DFT results

We ran r2SCAN on Co4PdNi in P3m1 and found that its transverse speed of sound in a polycrystal is 3.015 km/s and its elastic Debye temperature is 444.8 K.